Calculated properties

rev-vdW-DF2 gives the reaction of adsorbed cyclo[C(CH(CH2)2)CHCC(CH3)(O)CHCH] with adsorbed O to adsorbed cyclo[C(CH(CH2)2)CCHC(CH3)(O)CCH] and OH on Ru(10-15) (remark: not checked against measurements) a reaction energy at infinite separation of the adsorbed species of 0.44 eV.
rev-vdW-DF2 gives dissociation of adsorbed SiClI2 into SiI2* and Cl* on Si-terminated t-MoSi2(112) (tetragonal) (remark: not checked against measurements; a pose with a barely broken bond is lower) a reaction energy at infinite separation of the adsorbed species of -0.40 eV.
optB88-vdW//rev-vdW-DF2 gives the BO(a) → B(a) + O(a) dissociation step on the Al/Ir-terminated IrAl(110) facet (remark: not checked against measurements) a reaction energy at infinite separation of the adsorbed species of 1.00 eV.
HSE06-D3(BJ)//r2SCAN+rVV10 with a ωB97M-V cluster correction predicts that the reaction SiCl3* + H* → SiCl2* + HCl(g) (elimination from an adsorbed fragment; the group's Cl leaves with the other site's H, and its Si atom bonds to that site) at two bonded surface atoms (Si-SiCl3 and Si-H) on Si(110) with all other surface sites terminated by H (cell area 1.25 nm²) (remark: not checked against measurements) has an energy of reaction including desorption of the gaseous product of 2.64 eV, a reaction energy (to the adsorbed products, before desorption) of 2.48 eV and a desorption energy of the gaseous byproduct of 0.16 eV.
ωB97M-V//r2SCAN+rVV10 gives the ligand transfer F* + AlCl(CH3)2 → Cl* + AlF(CH3)2, which hands Cl to a top Zn atom (originally bonded to 5 F) on ZnF2(110) (1.65 nm² cell) (remark: not checked against measurements; the product has a lower form) a ΔE_r from isolated reactants to desorbed products of 0.12 eV and a desorption energy of the product molecule of 1.90 eV.
rev-vdW-DF2 gives the reaction Ni(CO)2* → Ni(CO)* + CO* on Ni/Si-terminated NiSi(111) (remark: this method puts whole depositions too far uphill) a reaction energy at infinite separation of the adsorbed species of -0.34 eV.
ωB97M-V//r2SCAN+rVV10 predicts that the reaction [C2H3O2]* + Hf(OtBu)4 → OtBu* + [C2H3O2]Hf(OtBu)3* (Hf(OtBu)4 = tetrakis(tert-butoxo)hafnium) at a full inhibitor layer of acetic acid (bound by AcOH + OH* → C2H3O2* + H2O; 6.7 per nm²), less one molecule per cell, on amorphous HfO2 with 6.7 OH per nm² (1.19 nm² cell) (remark: not checked against measurements; one patch of a glass that a learned potential made; other bonds change too) has a reaction energy with the products still adsorbed, referenced to the separated reactants of -1.05 eV.
r2SCAN+rVV10//rev-vdW-DF2 predicts that the reaction Si2H6* + Br* → SiH3SiH2* + HBr* on Si-terminated tetragonal WSi2(112) (remark: not checked against measurements) has a reaction energy at infinite separation of the adsorbed species of 0.66 eV.
r2SCAN+rVV10//rev-vdW-DF2 gives CH3C(CH)O(ads) → CH3C(C)O(ads) + H(ads) on the Mo(321) surface (remark: not checked against measurements) a reaction energy at infinite separation of the adsorbed species of -0.84 eV.
HSE06-D3(BJ)//r2SCAN+rVV10 predicts that the reaction [C2H2N3]* + Ru(tmm)(CO)3 → [C2H2N3]Ru(tmm)(CO)2* + CO (Ru(tmm)(CO)3 = tricarbonyl(trimethylenemethane)ruthenium) at a full inhibitor layer of 1,2,4-triazole (bound by triazole + OH* → C2H2N3* + H2O; 3.4 per nm²), less one molecule per cell, on amorphous SiO2 with 4.1 OH per nm² (1.45 nm² cell) (remark: not checked against measurements; one patch of a glass that a learned potential made; the slab has a lower form) has a reaction energy with the products still adsorbed, referenced to the separated reactants of 0.31 eV and an overall energy change of reaction from isolated reactants to isolated products of 0.51 eV.
r2SCAN+rVV10//rev-vdW-DF2 predicts that the reaction CH2CH* + O* → C2H2* + OH* on Rh(111) (remark: not checked against measurements; the slab's lower magnetic state isn't used) has a reaction energy at infinite separation of the adsorbed species of -0.17 eV.
ωB97M-V//r2SCAN+rVV10 gives the reaction N-H* + Hf(NMe2)4 → N-Hf(NMe2)3* + HNMe2 (Hf(NMe2)4 = tetrakis(dimethylamido)hafnium) at a full inhibitor layer of butyltrihydroxysilane (bound by Si(nBu)(OH)3 + NH2* → SiC4H11O3* + NH3; 3.4 per nm²), less one molecule per cell, on a-Si3N4 with an areal density of 4.3 per nm² for NH2 and 4.3 per nm² for NH (surface cell area 1.16 nm²) (remark: not checked against measurements; its edge-sharing tetrahedra may be unusually reactive; one patch of a glass that a learned potential made; the reference layer relaxed to a lower form; the separated products may be too high; the slab has a lower form) an overall energy change of reaction from isolated reactants to isolated products of -0.41 eV.
RPBE//rev-vdW-DF2 gives the reaction BHF2* → BHF* + F* on W(110) (remark: not checked against measurements) a reaction energy at infinite separation of the adsorbed species of -0.35 eV.
r2SCAN+rVV10//rev-vdW-DF2 predicts that the reaction Al(Me-amd)I* → Al(Me-amd)* + I* on Al/Ni-terminated NiAl(110) (Me-amd: N,N'-dimethylacetamidinate) (remark: this method puts whole depositions too far uphill) has a reaction energy at infinite separation of the adsorbed species of -0.15 eV.
rev-vdW-DF2 gives SiH4* dissociation to SiH3* + H* over Cl-precovered (7.3 nm⁻²), Si-terminated C54-TiSi2(111) (supercell area of 1.36 nm²) (remark: not checked against measurements; the surface itself rearranges; the layer rearranges into a lower form than its reference; an adsorbed state may be short-lived; the layer has a lower arrangement that the search missed; may include a further rebuilding of the surface) a reaction energy at infinite separation of the adsorbed species of -0.49 eV.
rev-vdW-DF2 gives CO* → C* + O* on Ir(111) (remark: not checked against measurements) a reaction energy at infinite separation of the adsorbed species of 1.25 eV.
RPBE//rev-vdW-DF2 predicts that the adsorbate reaction H2* + Cl* ⟶ HCl* + H* on the (0001) surface of cobalt (remark: not checked against measurements) has a reaction energy at infinite separation of the adsorbed species of 0.80 eV.
optB88-vdW//rev-vdW-DF2 gives the reaction MoO2Br* → MoOBr* + O* on Si-terminated Mo3Si(110) (remark: this method puts whole depositions too far uphill) a reaction energy at infinite separation of the adsorbed species of 0.14 eV.
r2SCAN+rVV10//rev-vdW-DF2 predicts that CH3OH_ads → CH2OH_ads + H_ads on silicon-terminated NiSi2(111) (remark: not checked against measurements) has a reaction energy at infinite separation of the adsorbed species of -0.28 eV.
rev-vdW-DF2//r2SCAN+rVV10 gives the reaction O-H* + Hf(MeCp)2Me(OMe) → O-Hf(MeCp)2(OMe)* + CH4 (Hf(MeCp)2Me(OMe) = methoxo(methyl)bis(methylcyclopentadienyl)hafnium) on hydroxylated monoclinic ZrO2(-111) with 4.5 bridging OH nm⁻² (surface cell area 1.33 nm²) (remark: not checked against measurements; other bonds change too) a reaction energy with the products still adsorbed, referenced to the separated reactants of -2.91 eV, an overall energy change of reaction from isolated reactants to isolated products of -2.75 eV and a desorption energy E_des of the gas-phase product of 0.17 eV.
RPBE//rev-vdW-DF2 gives the surface reaction CH3C(N)NC(CH2)CHO(ads) + O(ads) → CH3C(N)NC(CH2)CO(ads) + OH(ads) on Cu(111) (remark: not checked against measurements) a reaction energy at infinite separation of the adsorbed species of -0.08 eV.
r2SCAN+rVV10 predicts that the reaction PhSH → SPh* + H* (by S-H scission, on the surface's metal atoms; PhSH = benzenethiol) on TiN (100), bare (surface cell area 1.16 nm²) (remark: not checked against measurements) has a reaction energy from the separated reactants to the adsorbed products, with the surface annealed of -2.08 eV.
rev-vdW-DF2 predicts that CH3N(CH3)CH2CN(CH3)CH3(ads) → CH3N(CH2)CH2CN(CH3)CH3(ads) + H(ads) on the Ni(111) surface (remark: not checked against measurements) has a reaction energy at infinite separation of the adsorbed species of -0.13 eV.
rev-vdW-DF2 gives the reaction AlClI3* → AlI3* + Cl* on Al/Rh-terminated RhAl(110) (remark: this method puts whole depositions too far uphill) a reaction energy at infinite separation of the adsorbed species of -0.40 eV.